Formula & Symmetry & Theory & Result \\
\hline
GaAl7N8 & Cm & r2SCAN meta-GGA & nearest neighbours (Al–N) 1.88 Å; nearest neighbours (Ga–N) 1.94 Å \\
rhombohedral Tl$_2$PbBe$_2$F$_8$ & #166 & r²SCAN+rVV10 & nearest neighbours (Be–F) 1.54 Å; nearest neighbours (Pb–F) 2.52 Å; nearest neighbours (Tl–F) 2.61 Å \\
rhombohedral BaNiCo$_3$O$_8$ & #166 & r2SCAN meta-GGA & nearest neighbours (Co–O) 1.87 Å; nearest neighbours (Ni–O) 1.87 Å; nearest neighbours (Ba–O) 2.69 Å \\
monoclinic SrPb$_2$O$_2$Br$_2$ & #12 & r²SCAN+rVV10 & nearest neighbours (Pb–O) 2.26 Å; nearest neighbours (Sr–O) 2.42 Å; nearest neighbours (Sr–Br) 3.02 Å \\
monoclinic Y$_2$Mn$_2$Si$_2$C & #12 & r2SCAN meta-GGA & nearest neighbours (Mn–C) 1.88 Å; nearest neighbours (Mn–Si) 2.42 Å; nearest neighbours (Y–C) 2.56 Å \\
hexagonal Nb$_3$TeI$_7$ & #186 & r²SCAN+rVV10 & nearest neighbours (Nb–Te) 2.71 Å; nearest neighbours (Nb–I) 2.75 Å \\
monoclinic BiO$_2$ & #15 & r2SCAN meta-GGA & nearest neighbours (Bi–O) 2.09 Å \\
chalcopyrite AgGaSe$_2$ & - & r2SCAN meta-GGA & nearest neighbours (Ga–Se) 2.42 Å; nearest neighbours (Ag–Se) 2.65 Å \\
3R-WS2 & R3m & r²SCAN+rVV10 & nearest neighbours (W–S) 2.41 Å \\
triclinic NaTcCl$_4$ & #2 & r²SCAN+rVV10 & nearest neighbours (Tc–Tc) 2.16 Å; nearest neighbours (Tc–Cl) 2.32 Å; nearest neighbours (Na–Cl) 2.84 Å \\
monoclinic CuSeO$_4$ & #11 & r2SCAN meta-GGA & nearest neighbours (Se–O) 1.63 Å; nearest neighbours (Cu–O) 1.92 Å \\
MnSnBr4 & C2/m & r²SCAN+U+rVV10 & nearest neighbours (Mn–Br) 2.69 Å; nearest neighbours (Sn–Br) 2.96 Å \\
Ni6Si2B & P-62m & r2SCAN meta-GGA & nearest neighbours (Ni–B) 2.05 Å; nearest neighbours (Ni–Si) 2.34 Å \\
rock salt YN & - & r2SCAN meta-GGA & nearest neighbours (Y–N) 2.45 Å \\